DD-PBE0 on HSE06 geometries run on monoclinic gallium sesquioxide, fluorine–lithium defect pair (F_{O}–Li_{Ga}), charge +1, spin 1, on the Ga site with 4 O at a mean 1.84 Å and the O site with 3 Ga at a mean 1.91 Å, about Cs symmetry, nucleus: Ga with 4 O at 1.83 to 1.86 Å, 3.31 Å from the atom with the most spin, mean of 2 alike finished: ⁶⁹Ga quadrupole coupling constant = 17.4 MHz, Voronoi atomic spin population ρ = -0.002 electrons